At the DFT-r2SCAN level, a Co1 Sc3 Zn2(110) slab [#123] (6.8 Å slab) shows an electronic density of states near the Fermi level (within about 0.2 eV) of 0.803 states/eV per atom, a spin polarization near the Fermi level of 13.70 % and a max. atomic spin moment ms of 1.444 μB.

At the r2SCAN+SOC level, Au1 Zr1 [#129] shows an electronic density of states near the Fermi level (within about 0.2 eV) of 0.512 states/eV per atom and an average electron speed at the Fermi level of 4.957 10⁵ m/s.